Computed values

ScZrBi [#139], neutral Bi_i, supercell of 30 atoms; DFT-PBEsol; density of states within about 0.4 eV of the Fermi level: 0.774 states/eV per atom
TiW2Al5 [P4/mmm], neutral Al-on-W antisite (next to 12 Al), 32-atom cell; optB86b-vdW; density of states within about 0.4 eV of the Fermi level: 0.542 states/eV per atom
Ti8Al4C3N [#10], neutral N_i, supercell of 32 atoms; DFT (LDA); density of states within about 0.4 eV of the Fermi level: 0.415 states/eV per atom
Ta2MoCN2 [Pm]; vdW-DF; density of states within about 0.4 eV of the Fermi level: 0.223 states/eV per atom